Computed values

Boltzmann equation in r2SCAN, with Cd's mass set to 65.4 run on CdZn3S4 [I-42m], temperature: 300, mass of: Cd, mass: 65.4 finished: share of the lattice thermal conductivity that is tunnelling between modes at 300 K by the Boltzmann equation in r2SCAN, with one element's mass changed = 1.05 %, share of the heat-carrying phonons' scattering that is by four-phonon collisions at 300 K by the Boltzmann equation in r2SCAN, with one element's mass changed = 19.8 %, free path beyond which half of the heat is carried at 300 K by the Boltzmann equation in r2SCAN, with one element's mass changed = 254.8 nm, lattice thermal conductivity along a at 300 K by the Boltzmann equation in r2SCAN, with one element's mass changed = 20.99 W/(m K), lattice thermal conductivity along b at 300 K by the Boltzmann equation in r2SCAN, with one element's mass changed = 20.99 W/(m K), lattice thermal conductivity along c at 300 K by the Boltzmann equation in r2SCAN, with one element's mass changed = 20.47 W/(m K)
Boltzmann equation in r2SCAN+D4, with Se's mass set to 32.1 run on ordered GeSe0.25S0.75 [P-1, #2], temperature: 300, mass of: Se, mass: 32.1 finished: share of the lattice thermal conductivity that is tunnelling between modes at 300 K by the Boltzmann equation in r2SCAN, with one element's mass changed = 5.00 %, share of the heat-carrying phonons' scattering that is by four-phonon collisions at 300 K by the Boltzmann equation in r2SCAN, with one element's mass changed = 11.0 %, free path beyond which half of the heat is carried at 300 K by the Boltzmann equation in r2SCAN, with one element's mass changed = 26.4 nm, lattice thermal conductivity along a at 300 K by the Boltzmann equation in r2SCAN, with one element's mass changed = 5.45 W/(m K), lattice thermal conductivity along b at 300 K by the Boltzmann equation in r2SCAN, with one element's mass changed = 5.44 W/(m K), lattice thermal conductivity along c at 300 K by the Boltzmann equation in r2SCAN, with one element's mass changed = 2.08 W/(m K)
Boltzmann equation in r2SCAN, with Ca's mass set to 160 run on Ca2Zr3O8 [C2/m], temperature: 300, mass of: Ca, mass: 160.0 finished: share of the lattice thermal conductivity that is tunnelling between modes at 300 K by the Boltzmann equation in r2SCAN, with one element's mass changed = 5.88 %, share of the heat-carrying phonons' scattering that is by four-phonon collisions at 300 K by the Boltzmann equation in r2SCAN, with one element's mass changed = 4.7 %, free path beyond which half of the heat is carried at 300 K by the Boltzmann equation in r2SCAN, with one element's mass changed = 46.5 nm, lattice thermal conductivity along a at 300 K by the Boltzmann equation in r2SCAN, with one element's mass changed = 4.79 W/(m K), lattice thermal conductivity along b at 300 K by the Boltzmann equation in r2SCAN, with one element's mass changed = 5.32 W/(m K), lattice thermal conductivity along c at 300 K by the Boltzmann equation in r2SCAN, with one element's mass changed = 6.28 W/(m K)
Boltzmann equation in r2SCAN, with La's mass set to 35 run on half-Heusler LaPdBi, temperature: 300, mass of: La, mass: 35.0 finished: share of the lattice thermal conductivity that is tunnelling between modes at 300 K by the Boltzmann equation in r2SCAN, with one element's mass changed = 1.00 %, share of the heat-carrying phonons' scattering that is by four-phonon collisions at 300 K by the Boltzmann equation in r2SCAN, with one element's mass changed = 32.0 %, free path beyond which half of the heat is carried at 300 K by the Boltzmann equation in r2SCAN, with one element's mass changed = 23.7 nm, lattice thermal conductivity along a at 300 K by the Boltzmann equation in r2SCAN, with one element's mass changed = 4.48 W/(m K), lattice thermal conductivity along b at 300 K by the Boltzmann equation in r2SCAN, with one element's mass changed = 4.48 W/(m K), lattice thermal conductivity along c at 300 K by the Boltzmann equation in r2SCAN, with one element's mass changed = 4.48 W/(m K)
Boltzmann equation in r2SCAN, with Sr's mass set to 16 run on SrBe3O4 [P-62c, #190], temperature: 300, mass of: Sr, mass: 16.0 finished: share of the lattice thermal conductivity that is tunnelling between modes at 300 K by the Boltzmann equation in r2SCAN, with one element's mass changed = 4.92 %, share of the heat-carrying phonons' scattering that is by four-phonon collisions at 300 K by the Boltzmann equation in r2SCAN, with one element's mass changed = 8.0 %, free path beyond which half of the heat is carried at 300 K by the Boltzmann equation in r2SCAN, with one element's mass changed = 13.1 nm, lattice thermal conductivity along a at 300 K by the Boltzmann equation in r2SCAN, with one element's mass changed = 12.11 W/(m K), lattice thermal conductivity along b at 300 K by the Boltzmann equation in r2SCAN, with one element's mass changed = 12.11 W/(m K), lattice thermal conductivity along c at 300 K by the Boltzmann equation in r2SCAN, with one element's mass changed = 11.63 W/(m K)
Boltzmann equation in r2SCAN, with Au's mass set to 63.5 run on ordered AuIn0.5Ga0.5O2 [P-3m1, #164], temperature: 300, mass of: Au, mass: 63.5 finished: share of the lattice thermal conductivity that is tunnelling between modes at 300 K by the Boltzmann equation in r2SCAN, with one element's mass changed = 1.70 %, share of the heat-carrying phonons' scattering that is by four-phonon collisions at 300 K by the Boltzmann equation in r2SCAN, with one element's mass changed = 9.8 %, free path beyond which half of the heat is carried at 300 K by the Boltzmann equation in r2SCAN, with one element's mass changed = 69.2 nm, lattice thermal conductivity along a at 300 K by the Boltzmann equation in r2SCAN, with one element's mass changed = 10.29 W/(m K), lattice thermal conductivity along b at 300 K by the Boltzmann equation in r2SCAN, with one element's mass changed = 10.29 W/(m K), lattice thermal conductivity along c at 300 K by the Boltzmann equation in r2SCAN, with one element's mass changed = 20.90 W/(m K)
Boltzmann equation in r2SCAN, with Mg's mass set to 9 run on MgCdSn2As4 [I-4], temperature: 300, mass of: Mg, mass: 9.0 finished: share of the lattice thermal conductivity that is tunnelling between modes at 300 K by the Boltzmann equation in r2SCAN, with one element's mass changed = 0.65 %, share of the heat-carrying phonons' scattering that is by four-phonon collisions at 300 K by the Boltzmann equation in r2SCAN, with one element's mass changed = 13.1 %, free path beyond which half of the heat is carried at 300 K by the Boltzmann equation in r2SCAN, with one element's mass changed = 246.0 nm, lattice thermal conductivity along a at 300 K by the Boltzmann equation in r2SCAN, with one element's mass changed = 8.68 W/(m K), lattice thermal conductivity along b at 300 K by the Boltzmann equation in r2SCAN, with one element's mass changed = 8.68 W/(m K), lattice thermal conductivity along c at 300 K by the Boltzmann equation in r2SCAN, with one element's mass changed = 8.35 W/(m K)
Boltzmann equation in r2SCAN, with Ti's mass set to 163.6 run on lithium niobate-type magnesium metatitanate, temperature: 300, mass of: Ti, mass: 163.6 finished: share of the lattice thermal conductivity that is tunnelling between modes at 300 K by the Boltzmann equation in r2SCAN, with one element's mass changed = 3.11 %, share of the heat-carrying phonons' scattering that is by four-phonon collisions at 300 K by the Boltzmann equation in r2SCAN, with one element's mass changed = 4.4 %, free path beyond which half of the heat is carried at 300 K by the Boltzmann equation in r2SCAN, with one element's mass changed = 71.4 nm, lattice thermal conductivity along a at 300 K by the Boltzmann equation in r2SCAN, with one element's mass changed = 10.42 W/(m K), lattice thermal conductivity along b at 300 K by the Boltzmann equation in r2SCAN, with one element's mass changed = 10.42 W/(m K), lattice thermal conductivity along c at 300 K by the Boltzmann equation in r2SCAN, with one element's mass changed = 11.60 W/(m K)
Boltzmann equation in r2SCAN, with Sr's mass set to 137.3 run on SrMo2O4(PO4)2 [P2_1/c, #14], temperature: 300, mass of: Sr, mass: 137.3 finished: share of the lattice thermal conductivity that is tunnelling between modes at 300 K by the Boltzmann equation in r2SCAN, with one element's mass changed = 18.98 %, share of the heat-carrying phonons' scattering that is by four-phonon collisions at 300 K by the Boltzmann equation in r2SCAN, with one element's mass changed = 10.4 %, free path beyond which half of the heat is carried at 300 K by the Boltzmann equation in r2SCAN, with one element's mass changed = 6.3 nm, lattice thermal conductivity along a at 300 K by the Boltzmann equation in r2SCAN, with one element's mass changed = 2.56 W/(m K), lattice thermal conductivity along b at 300 K by the Boltzmann equation in r2SCAN, with one element's mass changed = 1.27 W/(m K), lattice thermal conductivity along c at 300 K by the Boltzmann equation in r2SCAN, with one element's mass changed = 1.46 W/(m K)
Boltzmann equation in r2SCAN+rVV10, with Se's mass set to 127.6 run on NiAs-type magnesium selenide, temperature: 300, mass of: Se, mass: 127.6 finished: share of the lattice thermal conductivity that is tunnelling between modes at 300 K by the Boltzmann equation in r2SCAN, with one element's mass changed = 2.94 %, share of the heat-carrying phonons' scattering that is by four-phonon collisions at 300 K by the Boltzmann equation in r2SCAN, with one element's mass changed = 6.8 %, free path beyond which half of the heat is carried at 300 K by the Boltzmann equation in r2SCAN, with one element's mass changed = 19.0 nm, lattice thermal conductivity along a at 300 K by the Boltzmann equation in r2SCAN, with one element's mass changed = 4.31 W/(m K), lattice thermal conductivity along b at 300 K by the Boltzmann equation in r2SCAN, with one element's mass changed = 4.31 W/(m K), lattice thermal conductivity along c at 300 K by the Boltzmann equation in r2SCAN, with one element's mass changed = 5.78 W/(m K)
Boltzmann equation in r2SCAN+rVV10, with Be's mass set to 112.4 run on Cu2BeSiTe4 [I-42m, #121], temperature: 300, mass of: Be, mass: 112.4 finished: share of the lattice thermal conductivity that is tunnelling between modes at 300 K by the Boltzmann equation in r2SCAN, with one element's mass changed = 0.99 %, share of the heat-carrying phonons' scattering that is by four-phonon collisions at 300 K by the Boltzmann equation in r2SCAN, with one element's mass changed = 11.9 %, free path beyond which half of the heat is carried at 300 K by the Boltzmann equation in r2SCAN, with one element's mass changed = 133.5 nm, lattice thermal conductivity along a at 300 K by the Boltzmann equation in r2SCAN, with one element's mass changed = 10.50 W/(m K), lattice thermal conductivity along b at 300 K by the Boltzmann equation in r2SCAN, with one element's mass changed = 10.50 W/(m K), lattice thermal conductivity along c at 300 K by the Boltzmann equation in r2SCAN, with one element's mass changed = 9.06 W/(m K)
Boltzmann equation in r2SCAN, with Li's mass set to 1 run on elpasolite K2LiAlF6, temperature: 300, mass of: Li, mass: 1.0 finished: share of the lattice thermal conductivity that is tunnelling between modes at 300 K by the Boltzmann equation in r2SCAN, with one element's mass changed = 10.80 %, share of the heat-carrying phonons' scattering that is by four-phonon collisions at 300 K by the Boltzmann equation in r2SCAN, with one element's mass changed = 20.1 %, free path beyond which half of the heat is carried at 300 K by the Boltzmann equation in r2SCAN, with one element's mass changed = 16.1 nm, lattice thermal conductivity along a at 300 K by the Boltzmann equation in r2SCAN, with one element's mass changed = 3.67 W/(m K), lattice thermal conductivity along b at 300 K by the Boltzmann equation in r2SCAN, with one element's mass changed = 3.67 W/(m K), lattice thermal conductivity along c at 300 K by the Boltzmann equation in r2SCAN, with one element's mass changed = 3.67 W/(m K)